DFT results

DFT-PBE run on Al10WNb in P312, (0001) plane strained biaxially by +3% finished: calculated band-gap energy = 0.0 eV